1. PdF3 [R-3c], +1.8% shear strain between [1-100] and [11-20]: MACE-MPA-0 (machine-learned potential) energy relative to the unstrained cell 0.303 meV/atom, shear stress 0.371 GPa